Calculated properties

HISS gives an O vacancy with added N near the interface of amorphous HfO2 on amorphous In2O3 (1.3 Å into the amorphous In2O3 from interface 1) (remark: one site in one model; the passivant doesn't stay bonded at the defect; the defect moves or rebonds away from this site; includes a wider rearrangement of the stack; an unsure charge correction; the same calculation in HSE06 missed its lab check) a +5/+4 CTL referenced to the VBM of amorphous In₂O₃ of 1.96 eV.